DFT (PBEsol) run on barium scandium niobium oxide Ba₂ScNbO₆ [P4/mmm], ε_biax = -2% in the (001) plane (remark: doubtful) finished: m_e* = 0.42 m0
DFT (r2SCAN) run on Ti₂Si₃C₅ [P3m1], lattice parameters set to Hf₂Si₃C₅ values (remark: doubtful) finished: m_e* = 1.53 m0
DFT (PBEsol) run on lead zinc selenide PbZn₄Se₅ [R3m] (remark: doubtful) finished: m_e* = 0.89 m0
DFT (PBE) run on indium aluminum oxide InAlO₃ [P6₃/mmc] finished: m_e* = 0.28 m0
DFT (PBE) run on PbSrTi2O6 [P4/mmm], at 5 GPa (remark: doubtful) finished: m_e* = 0.62 m0
rSCAN run on lonsdaleite (C) [P63/mmc] finished: m_e* = 0.37 m0 [experiment: C (diamond, Fd-3m): electron mass = 0.386 m_e (single crystal, conductivity, time-resolved cyclotron resonance)]
optB88-vdW run on hafnium zirconium oxide HfZrO₄ [I4₁/a], uniaxially strained by +0.5% along [001] finished: m_e* = 0.86 m0
r2SCAN+rVV10 run on ZrHf₂S₄Se₂ [P3m1], ε_biax = -1% in the (0001) plane finished: m_e* = 0.50 m0
rev-vdW-DF2 run on NiN₆H₁₂O₄ [C2/m], uniaxially strained by +1.2% along [010] (remark: doubtful) finished: m_e* = 5.51 m0
DFT (PBEsol) run on rubidium potassium niobium oxide RbKNb₂O₆ [P4/mmm], uniaxially strained by +0.8% along [001] finished: m_e* = 0.38 m0
DFT (PBE) run on Hf2ZrTiO8 [P-4m2] finished: m_e* = 1.32 m0
revPBE run on Li₄AsH [I4₁/a] finished: m_e* = 0.33 m0
DFT (r2SCAN) run on lead titanium tin oxide Pb₂TiSnO₆ [Pmm2], uniaxial [100] strain of +1%, laterally clamped finished: m_e* = 0.64 m0
mBJ run on rhombohedral BiFeO₃ finished: m_e* = 4.48 m0
PBE+D3(BJ) run on NiBrI [R3m] (remark: doubtful: the gap is so narrow that the bands may be inverted) finished: m_e* = 1.74 m0
PBE+D3 run on As₂O₂BrI [P4mm] finished: m_e* = 0.28 m0
DFT (PBE) run on GaAl3PAs3 [R3m], -2% biaxial strain in the (0001) plane finished: m_e* = 0.33 m0
DFT (PBEsol) run on yttrium gallium aluminum nitride Y₃Ga₂Al₃N₈ [Pm], lattice parameters set to In₃Ga₂Al₃N₈ values finished: m_e* = 0.30 m0
rev-vdW-DF2 run on ZnGeO2 [Cmc21], on the lattice of SnGeO2 finished: m_e* = 0.75 m0
DFT (PBE) run on indium scandium aluminum nitride InScAl₂N₄ [Pm], lattice parameters set to InGaAl₂N₄ values finished: m_e* = 0.28 m0
DFT (PBE) run on indium gallium aluminum nitride In₂Ga₃Al₃N₈ [Cm], uniaxially strained by +0.5% along [001] (remark: doubtful: the differences between the cells may be largely numerical noise or rounding) finished: m_e* = 0.17 m0
DFT (PBE) run on Cs₂GeCl₆ [Fm3̄m] finished: m_e* = 0.76 m0
rev-vdW-DF2 run on W₂Se₃Te [P3m1], uniaxially strained by -3% along [112̄0] finished: m_e* = 0.45 m0
DFT (PBE) run on scandium gallium nitride ScGaN₂ [R3̄m], lattice parameters set to ScAlN₂ values finished: m_e* = 0.48 m0
DFT (PBE) run on TiSiO₄ [P6₃mc] finished: m_e* = 2.95 m0
DFT (PBE) run on sodium tantalum nitride NaTaN₂ [R3̄m] finished: m_e* = 0.34 m0
DFT (PBE) run on GeSiO₄ [P2₁], at 12 gigapascals finished: m_e* = 0.46 m0
WC run on BiSb₅Se₉, freestanding sheet, uniaxial strain of +0.8% in the sheet plane, transverse to the shortest primitive vector finished: m_e* = 0.11 m0
DFT (PBEsol) run on CdZnGe₂O₆ [R3] finished: m_e* = 0.21 m0
DFT (LDA) run on Mo₂SeTe₃ [P6̄m2] (remark: doubtful: the k-points may have missed a band edge, or a crossing of bands) finished: m_e* = 0.65 m0
rev-vdW-DF2 run on indium aluminum phosphide InAl₅P₆ [P3m1] finished: m_e* = 0.36 m0
DFT (PBEsol) run on HfSiC2 [Cm] (remark: doubtful) finished: m_e* = 0.71 m0